Computed values

crystal	symmetry	system	method	remark	result
RuZrCu2O6	Ibca	-	r²SCAN+U	-	theoretical band gap E_g 1.57 eV
Cu2TaSrAs3	C2/m	-	DFT (r2SCAN)	-	cell volume per atom 22.6 Å3/atom
Ba8Mo8O23	P4/mmm	-	DFT (r2SCAN)	-	bulk modulus 165 GPa
NiAu2As2	P21/c	-	r²SCAN+rVV10	-	mass density 11.12 g/cm³; energy relative to competing phases 167 meV atom⁻¹; cohesive energy (E_coh) 3.74 eV atom⁻¹; density of states at the Fermi level 0.24 per eV per atom
AlGe4	Cmcm	-	DFT (r2SCAN)	-	cell volume per atom 22.0 Å3/atom
Fe9Mn6CrTi6Zr2	R-3m	-	DFT (r2SCAN)	-	mass density 6.69 g/cm³; energy relative to competing phases 24 meV atom⁻¹; cohesive energy (E_coh) 4.51 eV atom⁻¹; density of states at the Fermi level 0.58 per eV per atom
AgCaSrF5	Pna2_1	-	DFT (r2SCAN)	-	mass density 4.86 g/cm³; energy relative to competing phases 42 meV atom⁻¹; cohesive energy (E_coh) 4.82 eV atom⁻¹
NbO4C	R-3m	-	r²SCAN+rVV10	-	mass density 3.52 g/cm³; energy relative to competing phases 348 meV atom⁻¹; cohesive energy (E_coh) 6.19 eV atom⁻¹; density of states at the Fermi level 0.17 per eV per atom
TbH3	Pm-3n	element: H	DFT (r2SCAN)	in a cell of 16 atoms	decrease in cell volume on removing the least strongly bound H atom -0.8 Å³
VCa2O4F	P2_1/c	-	DFT (r2SCAN)	-	cell volume per atom 14.1 Å3/atom
BaSiH6	R-3m	-	DFT (r2SCAN)	-	mean ΔE for complete H2 loss 0.50 eV per molecule; total releasable H2 content by weight 3.53 %
VNbSrO6	P2_1/c	-	r²SCAN+rVV10	-	formation energy from the elements -3.02 eV atom⁻¹
HfCrBaO6	P-1	-	DFT (r2SCAN)	-	theoretical band gap E_g 1.88 eV
HfAg2SiO5	P2_1/c	-	DFT (r2SCAN)	-	cell volume per atom 12.6 Å3/atom
Co2TiAs	Fm-3m	-	DFT (r2SCAN)	-	cell volume per atom 12.5 Å3/atom
Co7H	R-3m	u: 6.8, double counting: fixed, kelvin: 600	PBEsol+DMFT at 600 K with U = 6.8 eV and a fixed double counting, paramagnetic	-	PM-state E_gap (DMFT) 0.0 eV; DMFT mass renormalization 2.10; linear specific-heat coefficient γ (DMFT, per f.u.) 92.3 mJ/(mol K²); DMFT long-time local moment along one axis in the paramagnetic state, maximum over sites 0.80 μ_B; largest equal-time local moment along one axis in DMFT 1.62 μ_B